DFT results

Compound & Space group & System & Functional & Result \\
\hline
magnesium aluminium oxide spinel & Fd3̄m, no. 227 & Mg-site Er & r²SCAN & unpaired electrons outside 4f shells (charge +1) 0.0; unpaired electrons outside 4f shells (charge 0) 1 \\
LiNbO3-type lithium metatantalate & - & Ta-site Gd & r²SCAN & unpaired electrons outside 4f shells (charge +2) 0.0; unpaired electrons outside 4f shells (charge -1) 1; unpaired electrons outside 4f shells (charge -2) 0.0 \\